## (010) Mo₄V surface [Fmmm, orthorhombic], 4.4 Å thick
vdW-DF-cx results
vacuum work function: 4.29 eV

## (001) C54-titanium disilicide surface, 4.3 Å thick
GGA-PBEsol results
vacuum work function: 4.07 eV
lab value: TiSi2 (Fddd): work function = 4 eV (approximate mid-value of reported values)

## TaAl12, (001) film, about 8 Å thick
r²SCAN results
vacuum work function: 4.24 eV

## AsFeTe₃, 2D form
RPBE results
vacuum work function: 4.59 eV

## (110) Fe₃Sn surface [Fm3̄m, cubic], 4.2 Å thick
GGA-PBEsol results
vacuum work function: 4.65 eV

## NbSi2, (0001) film, about 9 Å thick, with Ti for the outermost Nb
GGA-PBEsol results
vacuum work function: 3.95 eV

## half-Heusler TiNiSn [F-43m], (110) surface, 6.2 Å film
GGA-PBEsol results
vacuum work function: 4.43 eV

## (112̄0) InS₂Ta surface [P6̄m2, hexagonal], 9.8 Å thick
GGA-PBE results
vacuum work function: 4.09 eV

## Ag₃Zn, thin (111)-oriented layer, approx. thickness 9 Å, Sn instead of the outermost Ag
WC results
vacuum work function: 3.72 eV

## (100) CaMnZn₂ surface [P4/nmm, tetragonal], 4.0 Å thick
LDA results
vacuum work function: 1.97 eV

## CaSb2 [P21/m], (010) surface, 8.6 Å film
GGA-PBE results
vacuum work function: 3.78 eV

## WP₂ (tungsten diphosphide) [Cmc2₁, orthorhombic], (010) face, 22.4 Å thick
GGA-PBE results
vacuum work function: 4.91 eV

## Ag2F [P-3m1], (10-10) surface, 5.0 Å film
MS2 results
vacuum work function: 5.81 eV

## (100) MoSi₆W₂ surface [C2/m, monoclinic], 11.7 Å thick
RPBE results
vacuum work function: 4.33 eV

## GeSb2Te4, In substituting for Ge in a sheet, 1 in 4
LDA results
vacuum work function: 4.74 eV

## (112̄0) Co₂NiSi₆ surface [P3̄m1, trigonal], 7.5 Å thick
LDA results
vacuum work function: 5.23 eV